{"formula": "initially bare TiN(100), then modified (N replaced by 2 O: 2.8 per nm²)", "case": "recoil ejection of TiO from the surface, kick along the outward normal to the group TiO as a whole, which has 3 Ti-N and 2 Ti-O bonds to the surface and whose Ti lies 1.64 Å below the highest atom, 0.71 nm² cell at 0 K, one trajectory after a recoil of 6.981 eV", "xc": "r2SCAN molecular dynamics", "upward displacement of the TiO after 13.03 fs [Å]": 0.580, "upward displacement of the TiO after 24.05 fs [Å]": 1.02, "upward displacement of the TiO after 40.03 fs [Å]": 1.53, "upward displacement of the TiO after 59.68 fs [Å]": 2.02, "upward displacement of the TiO after 84.94 fs [Å]": 2.51, "upward displacement of the TiO after 115.82 fs [Å]": 3.01}